Computed values

We ran DFT-PBEsol on Zr2RuPd (Fm-3m) and found that its V/N is 17.5 Å3/atom.

When TiMoGe (Pmmn) is calculated with DFT-PBEsol, the V/N is 15.5 Å3/atom.

When Ga7Sb5As2 (R3m) is calculated with PET-MAD-S 1.6 (machine-learned potential), the V/N is 27.1 Å3/atom.

We ran GFN1-xTB (tight binding) on SnGe2 (Imm2) and found that its V/N is 26.7 Å3/atom.